Calculated properties

## monoclinic HfO2 in P21/c, Nb on Hf's site next to interstitial O, charge 0, spin 1/2, about C1 symmetry, nucleus: Nb with 7 O at 1.93 to 2.33 Å, part of the defect, 3.66 Å from the atom with the most spin
r2SCAN on HSE06 geometries results
remark: this charge is never the stable one
net spin within the atom's Voronoi cell: -0.001 electrons

## (101)-oriented alpha-cristobalite SiO2 with 4.9 Q3 Si-OH surface sites per nm², band of the O-H stretch of hydrogen-bonded OH bonded to Si (the lower in wavenumber of 2 such; one mode per cell) at the reacting site after the step O-Ru(C5H5)(CO)2* + H2O → O-Ru(OH)(CO)2* + CpH (earlier: RuCpEt(CO)2 binds at O-H and loses Et as C2H6), slab model with a cell area of 1.6 nm²
rev-vdW-DF2 results
remark: the product may have lower forms
avg. bond length (stretching bonds): 1.028 Å